Simulation summary

Within DFT (r2SCAN), Ca2Ni3AlSi4 (P-4m2, no. 115) is found to have an interband ε2 (3 eV) of 11 and an interband ε2 (5 eV) of 7.2. FrRb2Sb (Fm-3m, no. 225) was studied in hybrid DFT (HSE06), where its calculated least direct gap equals 1.32 eV, its calculated band gap with spin-orbit coupling equals 1.04 eV and its calculated least direct gap with spin-orbit coupling equals 1.12 eV. Mg2InIrO6 (R3, no. 146) was studied in DFT (r2SCAN), where its hole mass (in the ab plane) equals 9.3 m_e and its hole mass (along c) equals 5.5 m_e. CaAgSn2 (I4/mmm, no. 139) was studied in DFT (r2SCAN), where its calculated band gap with spin-orbit coupling equals 0.00 eV. MgZr4InN2 (P-6m2) was studied in DFT (r2SCAN), where its mean Bader basin volume (Mg) equals 10.7 Å³, its mean Bader basin volume (Zr) equals 18.6 Å³, its mean Bader basin volume (In) equals 27.6 Å³ and its mean Bader basin volume (N) equals 12.6 Å³. Within r2SCAN+U+rVV10, CsMnFe2Br8 (Cm, no. 8) is found to have a magnetisation of 0.12 T. Within DFT (r2SCAN), NiZr3S6 (P-31c, no. 163) is found to have a nearest neighbours (Ni–S) of 2.45 Å and a nearest neighbours (Zr–S) of 2.55 Å. Within DFT (r2SCAN), LaRh2As2 (I4/mmm, no. 139) is found to have a states at the Fermi level per eV per atom of its element (La 5d) of 1.00, a states at the Fermi level per eV per atom of its element (La 4f) of 0.17, a states at the Fermi level per eV per atom of its element (Rh 4d) of 1.05, a states at the Fermi level per eV per atom of its element (As 4s) of 0.047 and a states at the Fermi level per eV per atom of its element (As 4p) of 0.47.